Simulation summary

reaction HCl* → Cl* + H* on Si-terminated NbSi2(10-12) precovered with 13.7 F per nm², 1.53 nm² cell | harmonic transition-state theory on r2SCAN+rVV10//rev-vdW-DF2 (remark: the same calculation in rev-vdW-DF2 missed its lab check on clean surfaces' barriers; the surface itself rearranges; the layer rearranges into a higher form than its reference, and a lower one may exist; may include a further rebuilding of the surface) | lg(k_fwd/s⁻¹) at 200 °C: 7.6 | lg(k_fwd/s⁻¹) at 300 °C: 8.1 | lg(k_fwd/s⁻¹) at 400 °C: 8.5 | log10(k_rev/s⁻¹) at 300 °C, per site at unit coverages: -0.4
H-terminated Si(100)-(2×1) (one H per dimer atom), band of the antisymmetric deformation of CH3 bonded to C (12 modes per cell) at the reacting site after the step Si-H* + Mo(NtBu)2(NMe2)2 → Si-Mo(NtBu)2(NMe2)* + HNMe2, 1.2 nm² cell | rev-vdW-DF2 (remark: not checked against measurements; the product may have lower forms) | out-of-plane IR intensity per cell: 11 km/mol
o-HfO2 in No. 29, point defect Al_Hf, net spin 1 μB at charge 0 and 0 μB at charge -1 | r2SCAN (remark: the same atoms are lower as another defect; such energies were too low in their lab check) | vertical emission energy for radiative capture of an electron by the defect in charge state 0: 3.28 eV | vertical photoionisation energy for hole release from charge state 0: 1.66 eV
otherwise clean Si(001)-2×1, with its top layer of Ge, reaction CH2CH(CH3)2* → H* + CH2C(CH3)2(g) (β-hydride elimination; the group's β H atom goes to a surface Ge atom that is two bonds from its site) at the two atoms of one dimer (Ge-CH2CH(CH3)2 and Ge-H), 2.36 nm² cell | r2SCAN+rVV10 (remark: not checked against measurements; a state with two lone dangling bonds may have a lower, spin-polarized form) | reaction energy to the separated products: 1.78 eV | surface reaction energy before desorption of the gaseous product: 0.79 eV | desorption energy E_des of the gaseous product: 0.99 eV
Cl on O's site in amorphous In-Ga-Zn oxide (In:Ga:Zn = 4:2:3), at an O site originally bonded to In at 2.05 Å, In at 2.10 Å, In at 2.11 Å | r2SCAN (remark: a learned potential made the glass; not checked against measurements; one site in one model; one of its charges may have a lower form; includes a lasting rearrangement of the glass; in a larger cell the conduction band may take its electrons) | (+/−) CTL below the CBM: -1.15 eV
gaseous AgI, name: silver monoiodide | binary-encounter-Bethe (BEB) theory on G0W0 levels//ωB97X-D3(BJ) (remark: not checked against measurements) | electron-impact TICS at 10 eV: 0.676 Å² | electron-impact TICS at 12 eV: 2.05 Å² | electron-impact TICS at 15 eV: 4.02 Å² | electron-impact TICS at 20 eV: 6.73 Å² | electron-impact TICS at 30 eV: 9.87 Å² | electron-impact TICS at 50 eV: 11.7 Å²
Rh in No. 225, pair of substitutional copper (replacing rhodium) and interstitial carbon atoms, 108-site supercell, 2.01 Å apart, sharing 4 host neighbours, C beside 5 Rh | r2SCAN | shortest C-Rh interatomic distance: 1.98 Å
PtAl2 in Fm-3m, free-standing 2.92 nm thick (110) film, 14 atomic layers, 300 K, current along [1-10] | RPBE on rescaled r2SCAN geometries (remark: not checked against measurements) | ballistic conductance per unit width G/W: 25.8 G₀/nm | ballistic electrical conductance divided by cross-section area: 0.676 ×10¹⁵ S/m² | Sharvin conductance per unit area relative to the bulk value: 0.781 | conductivity normalised by its bulk value at the same constant τ: 0.642